First-principles data

r2SCAN run on orthorhombic NbTaN2 [No. 25] (remark: doubtful: it includes the strain energy of another functional's geometry) finished: energy difference ΔE with respect to the P-6m2 arrangement having 25% dissimilar-atom pairs = -0.894 meV atom⁻¹
PBE run on orthorhombic WHfN2 [No. 40] finished: energy difference ΔE with respect to the P-6m2 arrangement having 25% dissimilar-atom pairs = -76.15 meV atom⁻¹
LDA run on orthorhombic NbTaC2 [No. 25] (remark: doubtful: it includes the strain energy of another functional's geometry) finished: energy difference ΔE with respect to the P-6m2 arrangement having 25% dissimilar-atom pairs = 0.144 meV atom⁻¹
PBE run on trigonal ZrHfN2 [No. 164] (remark: doubtful: it includes the strain energy of another functional's geometry) finished: energy difference ΔE with respect to the P-6m2 arrangement having 25% dissimilar-atom pairs = -0.001 meV atom⁻¹